First-principles data

## Ni located at the Σ7 (321)[$\bar{1}$11] symmetrical tilt grain boundary in body-centred cubic W, most stable interstitial site, one solute atom per 0.94 nm²
r²SCAN results
remark: this method missed its lab check
segregation energy ΔE$_{seg}$ from a bulk W substitutional site (negative if bound): -1.09 eV